Calculated properties

We ran r2SCAN+SOC on a (001)-oriented slab of scandium monoarsenide (thickness: approx. 14 Å) and found that its E_vac − E_F is 4.34 eV.
We ran HSE06 on the (110) surface of TiTaNbMo6 in Fmm2 (8.6 Å film) and found that its E_vac − E_F is 4.07 eV.
We ran PBEsol on a (10-10)-oriented surface of intermetallic CrRh2 in P63/mmc, hexagonal (slab thickness = 6.9 Å) (remark: doubtful) and found that its E_vac − E_F is 4.69 eV.
We ran OFR2 on a (110)-oriented surface of intermetallic Au2Ag7Ga2 in C2/m, monoclinic (slab thickness = 9.3 Å) and found that its E_vac − E_F is 4.42 eV.
We ran SG4 on a (010)-oriented surface of hafnium nickel germanide Hf2NiGe2 in C2/m, monoclinic (slab thickness = 3.9 Å) and found that its E_vac − E_F is 4.29 eV.
When a (11-20)-oriented surface of intermetallic Mg4Pt2PdAg in R-3m, rhombohedral (slab thickness = 4.5 Å) is calculated with r2SCAN, the E_vac − E_F is 3.81 eV.
When the (11-20) surface of TiNbNi2Zn2 in P-3m1 (8.5 Å film) is calculated with r2SCAN, the E_vac − E_F is 4.78 eV.
When a (11-20)-oriented surface of hafnium tin sulfide HfSnS2 in R-3m, rhombohedral (slab thickness = 13.9 Å) is calculated with PBEsol, the E_vac − E_F is 4.26 eV.